When interstitial-type C defect near the boundary of non-crystalline Al2O3 on non-crystalline InGaZn4O7 (1.8 Å into the amorphous InGaZn4O7 from interface 1, bonded to 3 O at charge +4, bonded to 1 O + 2 Zn at charge 0) is calculated with HSE (remark: one site in one model; a metastable level; the glass itself may hold the carrier; not converged with the cell's size; its depth differs with its charge; this method missed its lab check), the transition level above valence band of amorphous InGaZn4O7 (+3/+2) is 1.68 eV, the transition level below conduction band of amorphous InGaZn4O7 (+3/+2) is 0.79 eV, the transition level above valence band of amorphous Al2O3 (+3/+2) is 1.48 eV and the transition level below conduction band of amorphous Al2O3 (+3/+2) is 3.95 eV.